Computed values

Hf$_3$ZrO [R-3m]; r2SCAN+SOC; electronic density of states near the Fermi level (within about 0.4 eV): 0.682 states/eV per atom